DFT results

Q: What does r2SCAN+rVV10 give for the reaction O(surface) + Cl2(g) → 2 Cl(surface) + 1/2 O2(g) on clean TiO₂-terminated tetragonal SrTiO₃(001) surface after substitution of 7.4 O nm⁻² by 2 Cl each (1.21 nm² cell) (remark: not checked against measurements; a rebuilt layer, which a real surface needn't reach)?
A: The mean reaction energy (from zero up to this coverage) is -0.62 eV.